Calculated properties

Compound & Space group & Case & Theory & Result \\
\hline
Ni5Al6 & Immm & - & r²SCAN & net magnetic moment 0.00 μB/atom \\
CrP2O6 & No. 15 & - & r²SCAN+U & largest atomic moment 3.16 μB; magnetisation 0.00 T; lead of parallel spins over the best other order -11 meV per magnetic atom \\
Mg2CdTeSe2 (010) & No. 36 & - & r²SCAN & surface energy 0.40 J/m2 \\
Sc3Ni2Zn3 intermetallic & No. 63 & spin-orbit: if heavy & phonons alone in r²SCAN, at 300 K & phonon-limited resistivity at 300 K 48.64 μΩ cm; mean free path of electrons at 300 K in r2SCAN, with any correction for spin-orbit coupling 3.2 nm \\
MgCrV(PO4)2(OH)2 & No. 2 & - & r²SCAN+U & shear modulus 71 GPa; Young's modulus 175 GPa \\
Zr3GeSi & No. 65 & - & r²SCAN+rVV10 & bulk modulus 137 GPa \\
calcium aluminum nitride (Ca3Al3N5) & No. 2 & compare: mixture & RPBE & volume in RPBE 13.85 Å³ per atom; formation energy in RPBE -1.007 eV per atom \\
Zn4TeS3 & No. 31 & - & HSEsol & formation energy -0.84 eV/atom \\
AgIn2AsS2 & No. 119 & - & DD-r²SCANH with spin-orbit coupling & excess of the least direct gap over the band gap by DD-r2SCANH 0.00 eV \\
barium lutetium molybdenum oxide (Ba3Lu2MoO9) & No. 164 & - & r²SCAN & electronic permittivity 4.73; lowest optical vibration at Γ -41 cm⁻¹; highest vibration at Γ, with the longitudinal shift 788 cm⁻¹ \\
GePo2O6 (010) & No. 14 & - & r²SCAN & surface energy 0.77 J/m2 \\
Sc2FeAl4Si2 & I4/mmm & - & r²SCAN & largest atomic moment 1.10 μB; magnetisation 0.00 T; size of the spin polarisation at Fermi level 0.00 %; lead of parallel spins over the best other order -57 meV per magnetic atom \\